Calculated properties

HSE06 run on monoclinic HfO2 (P21/c), N on O's site next to Sr on Hf's site, charge +2, spin 1/2, on the O site with 3 Hf at a mean 2.08 Å, about C1 symmetry, nucleus: O with 1 N at 1.34 Å, 2 Hf at 2.14 to 2.36 Å and 1 Sr at 2.37 Å, 1.34 Å from the atom with the most spin finished: p contribution to the site's PAW-sphere spin magnetisation = 0.099 electrons
HSE06 run on wurtzite ZnO (P63mc), Ag on Zn's site next to Mg on Zn's site, charge 0, spin 1/2, about C1 symmetry, nucleus: O with 3 Zn at 1.94 to 1.99 Å and 1 Ag at 2.08 Å, 2.08 Å from the atom with the most spin finished: p contribution to the site's PAW-sphere spin magnetisation = 0.140 electrons
HSE06 run on wurtzite GaN (P63mc), Al on Ga's site next to Li on Ga's site, charge -1, spin 1/2, about C1 symmetry, nucleus: N with 4 Ga at 1.95 to 1.96 Å, 2.99 Å from the atom with the most spin, the higher in isotropic coupling's size of 2 such finished: p contribution to the site's PAW-sphere spin magnetisation = 0.032 electrons
HSE06 run on wurtzite AlN (P63mc), Y on Al's site next to Y on Al's site, charge -1, spin 1/2, about Cs symmetry, nucleus: N with 3 Al at 1.82 to 1.86 Å and 1 Y at 2.17 Å, 2.17 Å from the atom with the most spin, mean of 2 alike finished: p contribution to the site's PAW-sphere spin magnetisation = 0.009 electrons
HSE06 run on MgO (magnesia), lithium–sodium complex (LiMg–NaMg), charge -1, spin 1/2, about Cs symmetry, nucleus: O with 6 Mg at 2.11 to 2.17 Å, 2.7 Å from the atom with the most spin (remark: HSE06, which gave the structure, may spread the hole too far) finished: p contribution to the site's PAW-sphere spin magnetisation = 0.123 electrons
HSE06 run on ordered Hf0.5Zr0.5O2 (Pc), silicon–tantalum complex (SiHf–TaHf), polar orthorhombic phase, Hf and Zr in alternate (001) planes, charge 0, spin 1/2, about C1 symmetry, nucleus: O with 1 Ta at 2.06 Å, 1 Hf at 2.12 Å and 1 Zr at 2.13 Å, 2.06 Å from the atom with the most spin (remark: this charge is never the stable one) finished: p contribution to the site's PAW-sphere spin magnetisation = 0.002 electrons
HSE06 run on alpha-quartz silicon dioxide (P3221), hafnium–magnesium complex (HfSi–MgSi), charge -1, spin 1/2, about C1 symmetry, nucleus: O with 1 Si at 1.58 Å and 1 Mg at 1.88 Å, 2.41 Å from the atom with the most spin (remark: HSE06, which gave the structure, may spread the hole too far) finished: p contribution to the site's PAW-sphere spin magnetisation = 0.156 electrons
HSE06 run on beta-gallia (C2/m), calcium–tin complex (CaGa–SnGa), charge +1, spin 1/2, on the Ga site with 6 O at a mean 2.00 Å and the Ga site with 6 O at a mean 2.00 Å, about C1 symmetry, nucleus: O with 3 Ga at 1.86 to 1.95 Å, 2.76 Å from the atom with the most spin finished: p contribution to the site's PAW-sphere spin magnetisation = 0.037 electrons
HSE06 run on monoclinic zirconium oxide, gallium–vacancy complex (GaZr–VO), charge +2, spin 1/2, on the O site with 3 Zr at a mean 2.09 Å, about C1 symmetry, nucleus: O with 1 Ga at 1.92 Å and 2 Zr at 2.07 to 2.20 Å, 2.57 Å from the atom with the most spin finished: p contribution to the site's PAW-sphere spin magnetisation = 0.061 electrons
HSE06 run on hexagonal lanthanum(III) oxide (P-3m1), chromium replacing lanthanum (CrLa), charge -1, spin 2, about C1 symmetry, nucleus: O with 1 Cr at 2.11 Å and 5 La at 2.67 to 2.97 Å, 2.11 Å from the atom with the most spin finished: p contribution to the site's PAW-sphere spin magnetisation = -0.006 electrons
HSE06 run on cubic yttrium(III) oxide (Ia-3), nitrogen–hydrogen complex (N_O–H_i), charge +1, spin 1/2, about C1 symmetry, nucleus: O with 4 Y at 2.30 to 2.34 Å, 2.72 Å from the atom with the most spin (remark: this charge is never the stable one) finished: p contribution to the site's PAW-sphere spin magnetisation = 0.103 electrons
HSE06 run on zircon-type ZrSiO4, yttrium–vacancy complex (YZr–VO), charge 0, spin 1/2, about Cs symmetry, nucleus: O with 1 Si at 1.61 Å and 2 Zr at 2.23 to 2.25 Å, 1.61 Å from the atom with the most spin (remark: this charge is never the stable one) finished: p contribution to the site's PAW-sphere spin magnetisation = 0.063 electrons
HSE06 run on alpha-Al2O3 (R-3c), interstitial Co, charge +2, spin 3/2, about Ci symmetry, nucleus: O with 4 Al at 1.90 to 2.08 Å and 1 Co at 1.99 Å, 1.99 Å from the atom with the most spin, mean of 4 alike finished: p contribution to the site's PAW-sphere spin magnetisation = 0.051 electrons
HSE06 run on Si2N2O (Cmc21), Al on Si's site next to Al on Si's site, charge 0, spin 1, about C1 symmetry, nucleus: O with 2 Si at 1.61 to 1.64 Å, 4.54 Å from the atom with the most spin finished: p contribution to the site's PAW-sphere spin magnetisation = 0.021 electrons
HSE06 run on anatase titania (I41/amd), scandium replacing titanium (ScTi), charge 0, spin 1/2, about C2v symmetry, nucleus: O with 2 Ti at 2.09 Å and 1 Sc at 2.24 Å, with the most spin (remark: a lower, rearranged state exists) finished: p contribution to the site's PAW-sphere spin magnetisation = 0.702 electrons
HSE06 run on HfSiO4 (I41/amd), Fe on Hf's site, charge 0, spin 3, about C1 symmetry, nucleus: O with 1 Si at 1.64 Å, 1 Fe at 2.11 Å and 1 Hf at 2.24 Å, 2.11 Å from the atom with the most spin (remark: the ground state is unsure) finished: p contribution to the site's PAW-sphere spin magnetisation = 0.073 electrons
HSE06 run on BN (boron nitride) (F-43m), magnesium–vacancy complex (MgB–VB), charge -1, spin 1/2, about C1 symmetry, nucleus: N with 4 B at 1.56 to 1.58 Å, 2.43 Å from the atom with the most spin (remark: the ground state is unsure) finished: p contribution to the site's PAW-sphere spin magnetisation = 0.033 electrons
HSE06 run on beta-silicon nitride (P63/m), boron–germanium complex (BSi–GeSi), charge 0, spin 1/2, about Cs symmetry, nucleus: N with 1 B at 1.69 Å, 1 Si at 1.81 Å and 1 Ge at 1.89 Å, with the most spin finished: p contribution to the site's PAW-sphere spin magnetisation = 0.507 electrons
HSE06 run on α-quartz germanium oxide (P3121), hafnium–silicon complex (HfGe–SiGe), charge +1, spin 1/2, about C1 symmetry, nucleus: O with 1 Ge at 1.74 Å and 1 Hf at 1.91 Å, 3.1 Å from the atom with the most spin (remark: HSE06, which gave the structure, may spread the hole too far) finished: p contribution to the site's PAW-sphere spin magnetisation = 0.046 electrons